Calculated properties

With DFT-PBEsol, we obtain for a single Mo atom adsorbed on a pseudomorphic Cu bilayer on Pt(111) (remark: functionals disagree on its spin; the added element's arrangement is assumed) a shortest distance to an Cu atom at the transition state of the lowest-barrier hop of 2.40 angstrom, a saddle-point height over the outermost atom of the clean surface, lowest-energy hopping path of 0.45 angstrom, a Bader charge at the saddle point of the lowest-barrier hop of 0.45 e and an abs(m$_s$) of the adatom from Hirshfeld partitioning, saddle point of the lowest-barrier hop of 2.14 μB.
Calculations on O interstitial near the amorphous Al$_2$O$_3$/amorphous SiO$_2$ interface (located 3.4 Å inside the amorphous Al$_2$O$_3$ layer from interface 1, coordinated by 1 O + 1 Si at charge +1 and by 2 Si at charge -2) with DFT-HSE06 (remark: one site in one model; the defect moves or rebonds away from this site; its depth differs with its charge; this method missed its lab check; includes rebonding) yield a Franck–Condon (vertical) transition level from charge +1 to 0, above E$_v$ of a-Al$_2$O$_3$ of 3.21 eV, a Franck-Condon relaxation energy in charge state 0 after the vertical transition from +1 of 2.38 eV and a ΔQ between the relaxed geometries of charge states +1 and 0 of 18.8 amu^½ Å.
With DD-PBE0 on HSE06 geometries, we obtain for the Al$_{Hf}$–W$_{Hf}$ center in m-HfO$_2$ (charge -1, spin 1, about C1 symmetry, nucleus: Hf with 7 O at 2.02 to 2.32 Å, 3.35 Å from the atom with the most spin) a Voronoi spin population of the atom of 0.004 electrons.
With r²SCAN+rVV10, we obtain for the reaction Ge-O-H* + GaMe3 → Ge-O-GaMe2* + CH4 (next cycle's ligand exchange; following O-H* + GeCl4 → O-GeCl3* + HCl and then O-GeCl3* + H2O → O-GeCl2(OH)* + HCl and then O-GeCl2(OH)* + H2O → O-GeCl(OH)2* + HCl and then O-GeCl(OH)2* + H2O → O-Ge(OH)3* + HCl; the grafted Ge is bonded to one O of the surface) on OH-terminated α-cristobalite SiO$_2$(101) with 4.9 OH nm⁻² as single silanols (simulation cell of area 1.63 nm²) a zero-point energy correction to the activation barrier from the adsorbed state of -0.10 eV, a ZPE correction to the TS energy (relative to separated reactants) of -0.03 eV, a vibrational zero-point contribution to the adsorption energy ΔE$_{ads}$ in the pre-reaction complex of 0.07 eV and a change in zero-point energy from isolated reactants to isolated products of 0.04 eV.
Calculations on a Ga atom (bonded to 3 N, and to O of the surface) of intact adsorbed Ga(NMe2)3 on amorphous InGaZnO4 with 6.9 OH per nm² (coverage 0.86 per nm²) with PBEsol ΔSCF on r²SCAN+rVV10 geometries (remark: its lab check passed, but had no case like this; one small patch, and a learned potential made the glass; the surface is metastable, as it has a lower form; its calibration, in a metal, may not carry over; a bond of the surface opens) yield a Ga 2p3/2 binding energy (referenced to the vacuum level of the adsorbate-free surface, calibrated to one measured line) of 1121.83 eV.
With DFT-r2SCAN, we obtain for an O atom (bonded to 2 Ga and 1 Zn at 1.81 to 1.95 Å) in non-crystalline Ga-Zn oxide of metal composition Ga:Zn = 5:1 (quenched sample no. 7, free of defects) (remark: such values missed their lab check; a learned potential made the glass) an oxygen-17 quadrupolar coupling C_Q of 6.32 MHz and a η$_Q$ of 0.80.
With ωB97M-V//ωB97X-D3(BJ), we obtain for the gas-phase dissociation SbCl2(OSiMe3)⁺ → SbCl2 + OSiMe3⁺ (rearranged) (remark: not checked against measurements) a ΔE of dissociation at 0 K of 0.59 eV.
With r²SCAN-D4/SMD//B3LYP-D4 with no outer waters, we obtain for the aqueous conversion of [Cd(SO4)2(H2O)4]²⁻ (octahedral, singlet, ligand bound by 2 sulfuryl O) to [Cd(SO4)2(H2O)3]²⁻ (octahedral, singlet, ligand bound by 3 sulfuryl O) (balanced by liquid water; ligand, in any protonation state: sulfate) (remark: not checked against measurements) a Gibbs energy change under standard-state conditions at 25 °C of 11.0 kJ mol⁻¹.
With ωB97M-V//ωB97X-D3(BJ), we obtain for the gas-phase protolysis Ir(acac)(CO)2 + CH3CH(CH3)OH → Ir(CH3CH(CH3)O)(CO)2 + Hacac (Hacac: acetylacetone (enol), acac: acetylacetonate) (remark: this method missed its lab check on transition metals' reaction enthalpies) an enthalpy change from reactants to products at 298 K of 142.7 kJ mol⁻¹, a reaction Gibbs energy Δ$_r$G at 100 °C and 1 bar of 131.0 kJ mol⁻¹, a reaction Gibbs energy Δ$_r$G at 200 °C and 1 bar of 128.3 kJ mol⁻¹, a reaction Gibbs energy Δ$_r$G at 300 °C and 1 bar of 125.7 kJ mol⁻¹ and a reaction Gibbs energy Δ$_r$G at 400 °C and 1 bar of 123.3 kJ mol⁻¹.
With DFT-r2SCAN, we obtain for MgZnO$_2$:Ga (space group Pmc2₁) with Ga substituting 6.25% of Mg, [Ga_Mg] = 1.3×10²¹ cm⁻³ (ordered alloy, neutral dopants in a periodic supercell, undoped r2SCAN lattice parameters, without SOC) (remark: not checked against measurements) a penetration of the Fermi level into the rigid conduction band of the undoped host filled with as many electrons of 1.096 eV and a D(E$_F$) for rigid bands of the pure host at matched electron density of 2.3e+21 per eV per cm³.
Calculations on the reaction Si-Si + HCl → Si-Cl + H-Si of one molecule with one Si-Si bond in amorphous H$_{12}$Si$_{108}$ (a-Si:H, 10 at.% H) (scission of a representative 2.37 Å Si–Si bond, attacked end attached to 4 Si, leaving end to 4 Si at 90°, 96° and 116° relative to the scissile bond) with PBE0-D3(BJ) on r²SCAN+rVV10 geometries (remark: the same calculation in r2SCAN+rVV10 missed its lab check on reaction energies; a learned potential made the glass; some cells of the glass have a lower form; the molecule splits at another bond first) yield a reaction energy relative to the gas-phase molecule and the pristine glass (negative = exothermic) of 0.78 eV.
Calculations on a T-phase (P42/nmc) Hf$_{0.5}$Zr$_{0.5}$O$_2$ (110) film with 6 layers of metal ions and vacuum on both sides (1 NH$_3$ adsorbed on each side of the slab per 26 Å² cell, Hf and Zr on alternating planes, indexed to a 3.6 × 3.6 × 5.2 Å bulk cell) with PBEsol on r²SCAN+rVV10 geometries (remark: not checked against measurements; the bare film is only metastable; it may have no barrier to the lower form; only metastable) yield an adsorption energy per NH$_3$ relative to the bare film (negative if favorable) of -1.228 eV.
Calculations on ClF3 adsorbed on W(110), with half a layer of O in threefold hollows (2×1) (coverage 0.88 per nm², reacted: split into Cl (on W) and 3 × F (on W), 3 Cl-F bonds opened) with vdW-DF2 yield a shortest Cl-W bond length between adsorbate and surface of 2.55 angstrom.
Calculations on Sb migration by the interstitial mechanism in rutile SnO2 (P42/mnm) (path: the lowest for long-range travel along one line, charge +3) with DD-r²SCAN (remark: not checked against measurements) yield a lowest eigenvalue of the saddle-point elastic dipole tensor relative to the orientation-averaged ground state (positive for lattice expansion) of -24.0 eV, an intermediate principal component of the activation elastic dipole, saddle point minus orientation-averaged ground state (positive if it expands the crystal) of 7.4 eV and a largest principal value of the saddle-point elastic dipole tensor relative to the orientationally averaged ground-state dipole tensor (positive for lattice expansion) of 10.8 eV.
Calculations on an O atom (neighbours Zn at 2.02 Å (which has 4 O), In at 2.14 Å (6 O), In at 2.18 Å (6 O)) in non-crystalline In-Zn oxide of metal composition In:Zn = 1:2 (defect-free, melt-quenched sample 5, broadened by 1 eV, energy scale aligned to the experimental peak of ZnO) with r²SCAN with half a core hole (remark: not checked against measurements; a learned potential made the glass) yield an O K-edge XAS peak cross-section (1st of 4 peaks) of 1.12 Mb, an O K-edge absorption cross section at the 2nd of 4 peaks of 0.73 Mb, an O K-edge XANES peak cross-section (peak 3 of 4) of 0.69 Mb and a cross section at the 4th of 4 maxima in the O K-edge XANES of 0.46 Mb.
Calculations on HCOOH* → COOH* + H* on Mo(321) precovered with 2.7 CH$_2$CHCH$_2$/nm² (A = 1.11 nm²) with optB88-vdW//rev-vdW-DF2 (remark: the same calculation in rev-vdW-DF2 missed its lab check on clean surfaces' barriers; the barrier may be too high, as the path starts above the reactants' lowest state) yield an activation barrier relative to the adsorbed reactant of 0.64 eV, a reverse barrier height, E$_b$,rev, from products at infinite separation on the surface of 1.18 eV and a ΔΔE_TS (covered − clean, each vs. gas phase) of 0.36 eV.